Computed values

Within DFT-r2SCAN, the IrMgBa (001) surface [No. 129] is found to have a surface energy of 0.27 J m⁻².